{"compound": "Ca2RuAgO6 (calcium ruthenium silver oxide)", "space_group": "R3", "method": "MACE-MPA-0 (machine-learned potential)", "second-order elastic constant C44 [GPa]": 21.69, "polycrystalline Poisson's ratio ν (Hill average)": 0.300, "longitudinal acoustic velocity (polycrystalline average) [km s⁻¹]": 4.287, "shear sound speed (polycrystalline) [km s⁻¹]": 2.292, "Debye temperature from elastic constants [K]": 312.4}